First-principles data

Crystal, Symmetry, System, Functional, Remark, Result
GaAs, -, "Ga-site Au (Au(Ga)), defect charge of -2", DFT-HSE06, "from a small supercell, whose images affect the defect strongly", Au self-force constant (same in all directions) 6.3 eV/Å²
sapphire (Al2O3), -, "Al-site Au (Au(Al)), relaxed off-site Au configuration, -2 charge state", DFT-HSE06, -, on-site IFC of Au (softest axis) 6.4 eV/Å²; on-site force constant of Au along the intermediate principal axis 17.6 eV/Å²; maximum principal value of the onsite force-constant tensor Φii of the gold atom 17.6 eV/Å²
C, Fd-3m, "Au on C's site, neutral, 3 unpaired electrons", DFT-r2SCAN, -, Au self-force constant (same in all directions) 41.2 eV/Å²
4H-SiC, -, "Si-site Au (Au(Si)), 4H, Si(h) site, charge state -1, 2 unpaired electrons", DFT-PBEsol, "its small supercell probably lowers the symmetry; from a small supercell, whose images affect the defect strongly; rough, as its distortion may be an artifact of one k-point; the force constants are rough; sensitive to a small gap between the defect's levels", on-site IFC of Au (softest axis) 10.6 eV/Å²; on-site force constant of Au along the intermediate principal axis 11.7 eV/Å²; maximum principal value of the onsite force-constant tensor Φii of the gold atom 15.4 eV/Å²